Computed values

As measured, LiB3O5 (Pna21) has a band gap of 7.75 eV (298 K, direct) and a density of 2.47 g/cm³ (298 K). At the HSE level, LiB3O5 (P1) shows a computed least direct gap of 8.63 eV, a density of 2.73 g/cm³ and an energy above competing phases of 82 meV/atom.